m-HfO₂ (1̄01) slab in vacuum (P21/c, 8 cation layers), with 3 NH3 taken up on each face per 35 Å² cell / r2SCAN+rVV10 (remark: not checked against measurements) / change from the bulk in the spacing between cation layers 1 and 2 (counted from the surface, mean of both faces) -4.0 % / change from the bulk in the spacing between cation layers 2 and 3 (counted from the surface, mean of both faces) 2.6 % / change from the bulk in the spacing between cation layers 3 and 4 (counted from the surface, mean of both faces) 0.7 % / change from the bulk in the spacing between cation layers 4 and 5 (counted from the surface, mean of both faces) 0.3 %
isolated (110)-oriented ZnO slab with 10 cation planes, cut from the F-43m zinc blende structure, indexed on a 4.5 × 4.5 × 4.5 Å cell, 2×2 cell, with 3 HF taken up on each face per 58 Å² cell / r2SCAN+rVV10 (remark: not checked against measurements) / change from the bulk in the spacing between cation layers 1 and 2 (counted from the surface, mean of both faces) 9.1 % / change from the bulk in the spacing between cation layers 2 and 3 (counted from the surface, mean of both faces) -3.4 % / change from the bulk in the spacing between cation layers 3 and 4 (counted from the surface, mean of both faces) 1.3 % / change from the bulk in the spacing between cation layers 4 and 5 (counted from the surface, mean of both faces) -0.9 % / change from the bulk in the spacing between cation layers 5 and 6 (counted from the surface, mean of both faces) 0.7 %